DFT results

| formula | space group | case | functional | result | expt. |
|---|---|---|---|---|---|
| tetragonal Mn2 Mo1 Sn1 | I4/mmm, No. 139 | - | r2SCAN | crystal density 8.50 g/cm^3; cohesive energy 3.77 eV per atom; total DOS at the Fermi energy 0.355 per eV per atom | - |
| orthorhombic C2 Co1 Lu1 | Amm2, No. 38 | - | PBE | crystal density 9.33 g/cm^3; energy above the lowest-energy combination of other phases -69 meV per atom; cohesive energy 6.55 eV per atom; total DOS at the Fermi energy 0.42 per eV per atom | - |
| HF | Cmcm | - | r2SCAN+rVV10 | crystal density 2.00 g/cm^3; energy above the lowest-energy combination of other phases 46 meV per atom; cohesive energy 3.24 eV per atom | density 1.663 g/cm³ (orthorhombic, 148 K) |
| monoclinic Lu1 O6 Sr2 Ta1 | P21/m, No. 11 | - | r2SCAN | crystal density 7.55 g/cm^3; energy above the lowest-energy combination of other phases 37 meV per atom; cohesive energy 6.74 eV per atom | - |
| orthorhombic Cu1 P3 Si2 | Imm2, No. 44 | - | r2SCAN | crystal density 3.30 g/cm^3; energy above the lowest-energy combination of other phases -95 meV per atom; cohesive energy 4.17 eV per atom | - |
| monoclinic Mn2 O4 V1 | C2/m, No. 12 | - | r2SCAN | crystal density 4.82 g/cm^3; energy above the lowest-energy combination of other phases 88 meV per atom; cohesive energy 5.40 eV per atom; total DOS at the Fermi energy 0.19 per eV per atom | - |
| orthorhombic Ag1 Li1 Mg1 S2 | Pbcn, No. 60 | - | PBE | crystal density 3.08 g/cm^3; cohesive energy 3.29 eV per atom | - |
| tetragonal Rh1 Tl8 Y2 | P4/mmm, No. 123 | - | r2SCAN | crystal density 11.39 g/cm^3; energy above the lowest-energy combination of other phases 40 meV per atom; cohesive energy 3.00 eV per atom; total DOS at the Fermi energy 0.46 per eV per atom | - |
| willemite-II silicon nitride | - | - | r2SCAN | crystal density 3.48 g/cm^3; energy above the lowest-energy combination of other phases 100 meV per atom; cohesive energy 5.92 eV per atom | Si3N4 (phase not stated): density 3.18 g/cm³ (whiskers); Si3N4 (α, P31c): cohesive energy 3993.2 kJ/mol |
| hexagonal Ce1 Co1 P1 | P63/mmc, No. 194 | NM calculation | r2SCAN | crystal density 7.43 g/cm^3; cohesive energy 5.10 eV per atom; total DOS at the Fermi energy 0.46 per eV per atom | - |
| monoclinic Mg2 N3 Sb1 | Cm, No. 8 | - | r2SCAN | crystal density 4.26 g/cm^3; energy above the lowest-energy combination of other phases 62 meV per atom; cohesive energy 3.86 eV per atom | - |
| monoclinic scandium tantalate (ScTaO4) | Pc, No. 7 | - | r2SCAN | crystal density 7.40 g/cm^3; energy above the lowest-energy combination of other phases 31 meV per atom; cohesive energy 7.34 eV per atom | - |